Task: estimate the r²SCAN+rVV10 result for one triplet O2 molecule in Si2N2O with an amorphous structure (remark: not checked against measurements; a learned potential made the glass; the search can miss sites where the gas takes an electron or reacts).
Answer: solution energy at the lowest site (from the free gas, negative if bound, median over 5 cells) -0.03 eV and solution energy at the lowest site with zero-point energy (from the free gas, negative if bound, median over 5 cells) 0.01 eV

Q: What does r²SCAN give for interstitially dissolved oxygen at the asymmetric 70° boundary between (10 -6 -4 1) and (8 -6 -2 -9) facing planes in hcp ruthenium (137 sites prescreened with a machine-learned potential, this one at rank 130 from the most stable, 0.99 solute atoms per square nanometre) (remark: not checked against measurements)?
A: The segregation energy from its most stable site in bulk Ru (negative if bound) is -0.12 eV.

Q: What does r²SCAN+rVV10 give for rock salt-type Al0.83Sc0.17N:Lu (4.17% of cations) (unstressed, disorder represented by a single Al38Sc8Lu2N48 quasirandom cell)?
A: The volume per cation site is 18.07 Å³.

Task: estimate the rev-vdW-DF2 result for CCHCHCHCCCH2CO adsorbed on Rh(211).
Answer: shortest bond from adsorbate C to surface Rh 1.96 Å, shortest bond from adsorbate O to surface Rh 2.16 Å, longest C-C bond length within the adsorbate 1.54 Å and C-O bond length within the adsorbate 1.28 Å

Q: What does TASK on r²SCAN geometries give for the intrinsic stacking fault (ISF) on (111) in GaSb (space group F-43m) (2% biaxial tensile strain in the plane, periodic repeat of 49 Å) (remark: not checked against measurements)?
A: The calculated band gap without the fault is 0.502 eV.

Task: estimate the LDA result for wurtzite GaN with Zn on 16.7% of the cation sites and Hf on 16.7% of the cation sites ((0001) film at 0% biaxial strain, one quasi-random Ga32Zn8Hf8N48 cell, single domain) (remark: the same calculation in r2SCAN+rVV10 missed its lab check).
Answer: piezoelectric constant d33,f of a clamped film (along its normal) 6.33 pm/V

Task: estimate the LDA on PBEsol geometries result for nitrogen atoms inserted at random interstitial positions in MoSi2 (space group I4/mmm) (concentration of 12.2 per 100 host sites) (remark: not fully relaxed).
Answer: density of states at the Fermi level 0.18 states/(eV atom)

Task: estimate the r²SCAN+rVV10 on r²SCAN geometries result for cleavage fracture on (111) planes in RuAl (space group Pm-3m) (stepped cleavage surface, 4.22 Å × 7.30 Å surface cell) (remark: not checked against measurements; r2SCAN probably overstates the clean faces' magnetism).
Answer: relaxed work of separation (both faces together, for the lowest structure found in r2SCAN) 6.25 J/m²

Q: What does LC-ωPBE-D3(BJ)/SMD//B3LYP-D4 give for the water-induced splitting of the Si–N linkage of Si(NH2)(OH)2-NH2 (a molecular model of silicon nitride) in aqueous media (neat H₂O, associative path, 3 added explicit H₂O) (remark: this method missed its lab check; the change with temperature is unreliable; ωB97M-V's Si-N barriers are far below those from measured etch rates)?
A: The log10 of the Eyring rate per bond in s⁻¹ (80 °C, in pure water) is 3.3 and the log10 of the Eyring rate per bond in s⁻¹ (160 °C, in pure water) is 3.4.

Task: estimate the transition-state theory on r²SCAN+rVV10 result for tricarbonyl(trimethylenemethane)ruthenium adsorbed on a full inhibitor layer of acetic acid (bound by AcOH + OH* → C2H3O2* + H2O; 6.7 per nm²) on a-HfO2 with a surface OH coverage of 6.7 per nm² (cell footprint 1.19 nm², gas pressure set to 10 Pa) (remark: not checked against measurements; one patch of a glass that a learned potential made; with estimated vibrations).
Answer: log10 of the equilibrium fractional coverage by the intact molecule, ignoring reactions (250 °C) -8.3

Task: estimate the HSE06 ΔSCF result for an N atom (bonded to 1 Si at 1.69 Å and 3 Hf at 2.05 to 2.65 Å; 0.4 Å into the amorphous SiO2 from the SiO2/HfO2 interface nearest the channel's lower face) in a stack of HfO2/N-incorporated SiO2 on (001) silicon (remark: atoms' shifts narrowly missed their lab check; one small model of the interface).
Answer: core-level N 1s binding energy (from the valence band maximum of Si, calibrated to one measured line) 396.31 eV

Task: estimate the r²SCAN result for an O vacancy in amorphous In-Zn oxide (In:Zn = 2:1) (168-atom sample no. 7, Fermi level at the conduction band minimum, against ½O2) (remark: a learned potential made the glass; not checked against measurements).
Answer: formation energy at the most stable site (charge +2) 1.29 eV and formation energy at the most stable site (charge 0) 2.46 eV